Calculated properties

At the r²SCAN+rVV10 level, WS2 (2H polytype, P63/mmc) containing 7.7×10²⁰ Zr atoms per cm³ on 4.17% of its W lattice sites (bulk layered solid, neutral supercell doping, frozen undoped r2SCAN+rVV10 lattice, site point group -6m2) (remark: not checked against measurements) shows an average Zr nearest-neighbor distance of 2.509 Å, an off-site displacement of the zirconium atom of 0.00 Å and a ⟨dNN⟩ of the replaced atom in the pure host of 2.409 Å.

At the r²SCAN+rVV10 level, Zr-substituted 2H-MoS2 (P63/mmc, 12.5% of the Mo sublattice, 2.3×10²¹ dopants/cm³) (bulk layered solid, neutral supercell doping, frozen undoped r2SCAN+rVV10 lattice, site point group -6m2) (remark: not checked against measurements) shows an average Zr nearest-neighbor distance of 2.482 Å, an off-site displacement of the zirconium atom of 0.00 Å and a ⟨dNN⟩ of the replaced atom in the pure host of 2.405 Å.